optB88-vdW//rev-vdW-DF2 predicts that the elementary step MoO2Br2* → MoOBr2* + O* on O-covered Mo(321) with 10.8 preadsorbed O atoms per nm² (slab area 1.11 × 10⁻¹⁴ cm² per cell) (remark: the same calculation in rev-vdW-DF2 missed its lab check on clean surfaces' barriers; the barrier may be too high, as the path starts above the reactants' lowest state; the saddle has no imaginary mode on a rigid slab; the surface itself rearranges; the layer rearranges into a higher form than its reference, and a lower one may exist) has a transition-state energy referenced to the vapor-phase reactant of -2.24 eV and a transition-state energy relative to that on the clean surface, both referenced to the gas phase of 3.92 eV.
rev-vdW-DF2 gives the dissociation of adsorbed CH3OH into adsorbed CH3O and H on the Rh(111) surface precovered with 1.9 MeCp ligands per nm² (slab area 1.57 × 10⁻¹⁴ cm² per cell) (remark: this method missed its lab check on clean surfaces' barriers; any barrier to entering the layer is left out) a transition-state energy referenced to the vapor-phase reactant of 0.09 eV.
RPBE//rev-vdW-DF2 predicts that the reaction Ir(EtCp)(cod)* → Ir(EtCp)* + cod* on Ir(111) precovered with 5.6 CO per nm² (1.61 nm² cell, cod: 1,5-cyclooctadiene) (remark: the barrier may be too high, as the path starts above the reactants' lowest state; DFT didn't follow the whole path) has a transition-state energy referenced to the vapor-phase reactant of 4.38 eV.
optB88-vdW//rev-vdW-DF2 gives the reaction Ru(cymene)(tmm)* → Ru(tmm)* + cymene* on Ru(0001) precovered with 5.0 H per nm² (1.59 nm² cell, cymene: p-cymene, tmm: trimethylenemethane) (remark: the same calculation in rev-vdW-DF2 missed its lab check on clean surfaces' barriers; the search may have missed a lower arrangement of the layer; any barrier to entering the layer is left out; the saddle is mainly another motion than the bond's breaking) a transition-state energy referenced to the vapor-phase reactant of -0.70 eV.